First-principles data

Formula & Functional & Remark & 300 K min. thermal conductivity (Cahill-Pohl) [W m-1 K-1] & Cahill-Pohl minimum thermal conductivity at high temperature [W m-1 K-1] & Speed of sound (longitudinal) [km/s] & Transverse sound speed c_T [km/s] \\
\hline
As0.48Te0.52 glass & r2SCAN+rVV10 & a learned potential made the glass; its conductivities tend to be high & 0.25 & 0.26 & 2.24 & 1.20 \\
In0.7Ge0.24Zr0.06O1.65 glass & r2SCAN+rVV10 & a learned potential made the glass & 0.88 & 0.98 & 4.86 & 2.45 \\
Sn0.49Zn0.26Al0.18In0.07O1.62 glass & r2SCAN+rVV10 & a learned potential made the glass & 1.0 & 1.1 & 5.31 & 2.79 \\
In0.49W0.19Sn0.18Zn0.14O1.81 glass & r2SCAN+rVV10 & a learned potential made the glass & 0.84 & 0.92 & 4.58 & 2.32 \\
Zr0.37Al0.34Ta0.29O1.98 glass & r2SCAN+rVV10 & a learned potential made the glass & 1.0 & 1.2 & 5.51 & 2.88 \\
Si0.49Al0.26Ba0.25O1.62 glass & r2SCAN+rVV10 & a learned potential made the glass & 0.86 & 0.95 & 4.84 & 2.74 \\
Sn0.07As0.25Se0.68 glass & r2SCAN+rVV10 & a learned potential made the glass; its conductivities tend to be high & 0.25 & 0.26 & 2.13 & 1.14 \\
amorphous Zr36La26Nb23Y15 oxide & r2SCAN+rVV10 & a learned potential made the glass & 0.93 & 1.1 & 5.43 & 2.73 \\
Ga0.15Ge0.2Se0.65 glass & r2SCAN+rVV10 & a learned potential made the glass; its conductivities tend to be high & 0.31 & 0.31 & 2.51 & 1.39 \\
Ca0.4Si0.38Al0.22O1.49 glass & r2SCAN+rVV10 & a learned potential made the glass & 1.1 & 1.2 & 6.02 & 3.30 \\
As0.11Sb0.1Se0.79 glass & r2SCAN+rVV10 & a learned potential made the glass; its conductivities tend to be high & 0.24 & 0.24 & 2.05 & 1.07 \\
amorphous As14Se86 & r2SCAN+rVV10 & a learned potential made the glass; its conductivities tend to be high & 0.22 & 0.22 & 1.93 & 1.01 \\
amorphous Ge49Sb12Se39 & r2SCAN+rVV10 & a learned potential made the glass; its conductivities tend to be high & 0.39 & 0.40 & 3.04 & 1.68 \\
Ga0.1As0.16Te0.74 glass & r2SCAN+rVV10 & a learned potential made the glass; its conductivities tend to be high & 0.24 & 0.25 & 2.25 & 1.20 \\
SiO2–SrO glass (63.4 mol% SiO2, 36.6 mol% SrO) & r2SCAN+rVV10 & a learned potential made the glass & 0.86 & 0.95 & 4.82 & 2.70 \\
Al0.56Zr0.39Ti0.05O1.72 glass & r2SCAN+rVV10 & a learned potential made the glass & 1.2 & 1.5 & 6.69 & 3.48 \\